DFT results

We ran G₀W₀@r²SCAN+U on TiVO4 in I41md (start: r²SCAN+U) and found that its G0W0(r2SCAN+U) quasiparticle gap is 1.21 eV, its G0W0/r2SCAN+U lowest spin-allowed direct bandgap is 1.22 eV, its CBM exchange splitting (G0W0, r²SCAN+U starting point) is 0.53 eV and its exchange splitting of the valence band maximum from G₀W₀ on top of r²SCAN+U is 1.08 eV.